Simulation summary

Within DFT (r2SCAN), orthorhombic FeGeOS in No. 29 is found to have a highest phonon frequency of 658 cm-1, a highest longitudinal phonon frequency at gamma of 655 cm-1, a mean phonon frequency of 230 cm-1, a Debye temperature of the mean phonon frequency of 442 K, a widest phonon gap of 65 cm-1 and a zero point energy of 42.9 meV/atom. Within DFT (r2SCAN), strontianite (SrCO3) in Pnma is found to have a highest phonon frequency of 1568 cm-1, a highest longitudinal phonon frequency at gamma of 1568 cm-1, a mean phonon frequency of 525 cm-1, a Debye temperature of the mean phonon frequency of 1007 K, a widest phonon gap of 391 cm-1 and a zero point energy of 97.6 meV/atom. rhombohedral HgP2 in No. 160 was studied in r2SCAN+rVV10, where its highest phonon frequency equals 539 cm-1, its mean phonon frequency equals 202 cm-1, its Debye temperature of the mean phonon frequency equals 388 K, its widest phonon gap equals 131 cm-1, its zero point energy equals 37.6 meV/atom and its isochoric specific heat at 298 K equals 0.253 J/(g K). Within DFT (r2SCAN), tetragonal Pt8Co in No. 139 is found to have a highest phonon frequency of 200 cm-1, a mean phonon frequency of 128 cm-1, a Debye temperature of the mean phonon frequency of 245 K, a widest phonon gap of 0 cm-1, a zero point energy of 23.8 meV/atom and an isochoric specific heat at 298 K of 0.134 J/(g K).